Calculated properties

According to HSE06 hybrid DFT, CdHgZn2Sn4Sb8 [C2] (remark: doubtful: it includes the strain energy of another functional's geometry) has a ΔH_mix relative to HgZnSn2Sb4 (Ama2) and CdZnSn2Sb4 (Ama2) of 0.421 meV atom⁻¹.